Simulation summary

At the HISS level, MgZn2WN4 in I-42m shows a calculated energy band gap of 4.21 eV.
At the r2SCAN level, a (11$\bar{2}$0)-oriented surface of MoW$_{2}$SiC$_{4}$ in No. 156 (4.7 Å film) shows a specific surface energy of 1.94 J/m².